First-principles data

formula; space group; case; theory; remark; defect–dislocation interaction energy at E_F = E_g/2 above the VBM, attraction counted as positive, charge 0 at the core and +1 in bulk [eV]; defect–dislocation interaction energy at defect charge q = +2, with attraction counted as positive [eV]; defect–dislocation interaction energy at defect charge q = +1, with attraction counted as positive [eV]; defect–dislocation interaction energy at defect charge q = 0, with attraction counted as positive [eV]
SiC; P63mc; interstitial B at the C core of the Frank partial of vacancy type, 4H polytype, Burgers vector 1/4[0001], line along ⟨11-20⟩, fault plane (0001), lowest core structure found, one defect per 12.3 Å of line; DFT (r2SCAN); "this method missed its lab check in Si; the clean core has a lower form, which was corrected for; the core shifts or is rebuilt, so it depends on the defects' spacing"; 5.78; 4.67; 5.10; 6.93